Simulation summary

Within TASK, V_O near the m-HfO2(001)/a-SiO2 interface (0.8 Å from interface 2 in m-HfO2) (remark: one site in one model; shallow levels aren't counted; a lower state of another sort isn't counted) is found to have a stable charge with the Fermi level at the VBM of monoclinic HfO2 of 2 e and a stable charge with the Fermi level at the CBM of monoclinic HfO2 of -1 e.